Simulation summary

| Crystal | Space group | Functional | Remark | Result |
|---|---|---|---|---|
| CaLaPd<sub>4</sub> | #216 | DFT-r2SCAN | - | average Bader volume of Ca 13.4 Å3; average Bader volume of La 21.5 Å3; average Bader volume of Pd 20.4 Å3 |
| Mg5MnRh6 | Cmmm | DFT-r2SCAN | - | Drude plasma frequency 4.18 eV; square root of the mean-square Fermi velocity 4.56 ×10⁵ m/s; ρ·λ 14.1 ×10⁻¹⁶ Ω m²; lowest free-carrier plasma energy 4.14 eV; largest intraband plasma frequency 4.26 eV; best-axis ρλ 13.6 ×10⁻¹⁶ Ω m² |
| CeIrI | #164 | DFT-HSE06 | - | theoretical band-gap energy 0.00 eV |
| CrRuIr<sub>6</sub> | #123 | DFT-r2SCAN | - | Cr 3d orbital occupancy per atom 5.0; centroid of the occupied Cr 3d PDOS (E<sub>F</sub> = 0) -2.46 eV; Ru 4d orbital occupancy per atom 7.2; centroid of the occupied Ru 4d PDOS (E<sub>F</sub> = 0) -3.45 eV; Ir 5d orbital occupancy per atom 7.8; centroid of the occupied Ir 5d PDOS (E<sub>F</sub> = 0) -3.85 eV |
| Rh<sub>3</sub>IrSn<sub>4</sub> | #6 | DFT-r2SCAN | metallic, and in good metals electrons carry most of the heat | K/G 2.60; longitudinal speed of sound 4.35 km s⁻¹; transverse speed of sound 2.19 km s⁻¹; average elastic wave velocity v<sub>m</sub> 2.46 km s⁻¹; Debye temperature (Θ<sub>D</sub>) 275 K; minimum lattice thermal conductivity 0.68 W/(m·K) |
| MgAu<sub>2</sub>Ge | #11 | DFT-r2SCAN | - | first-neighbor distance r(Au–Ge) 2.61 Å; first-neighbor distance r(Mg–Au) 2.89 Å |
| Ag<sub>2</sub>BeSnSe<sub>4</sub> | #82 | r²SCAN+rVV10 | - | K/G 3.75; longitudinal speed of sound 3.75 km s⁻¹; transverse speed of sound 1.66 km s⁻¹; average elastic wave velocity v<sub>m</sub> 1.88 km s⁻¹; Debye temperature (Θ<sub>D</sub>) 194 K; minimum lattice thermal conductivity 0.47 W/(m·K) |
| La2IrAgZn4 | Amm2 | DFT-r2SCAN | - | cell volume per atom 20.0 Å³ per atom |
| MgTa<sub>2</sub>Co<sub>2</sub> | #127 | DFT-r2SCAN | - | mean Bader charge on magnesium atoms 1.54 e; mean Bader charge on tantalum atoms 0.66 e; mean Bader charge on cobalt atoms -1.43 e |
| Zr<sub>4</sub>C<sub>2</sub>Bi | #166 | DFT-r2SCAN | - | ε<sub>1</sub> at 633 nm -3.2; ε″(633 nm) 15 |
| Sr<sub>2</sub>ZrNbO<sub>6</sub> | #225 | DFT-r2SCAN | - | Sr 4d contribution to N(E<sub>F</sub>) in states per eV per Sr atom 0.057; Zr 4d contribution to N(E<sub>F</sub>) in states per eV per Zr atom 0.58; Nb 4d contribution to N(E<sub>F</sub>) in states per eV per Nb atom 1.26; O 2p contribution to N(E<sub>F</sub>) in states per eV per O atom 0.034 |
| FrPdF<sub>3</sub> | #221 | DFT-HSE06 | - | theoretical band-gap energy 3.64 eV |
| CoAu<sub>2</sub>Sn<sub>4</sub> | #12 | DFT-r2SCAN | - | cell volume per atom 21.7 Å³ per atom |
| Y2Pd5Pt | Pbam | DFT-r2SCAN | - | cell volume per atom 17.2 Å³ per atom |
| ZrPd5 | Cmmm | DFT-r2SCAN | - | first-neighbor distance r(Pd–Pd) 2.78 Å; first-neighbor distance r(Zr–Pd) 2.78 Å |
| Pd<sub>4</sub>AlSb | #62 | DFT-r2SCAN | - | heat of formation -0.63 eV/atom |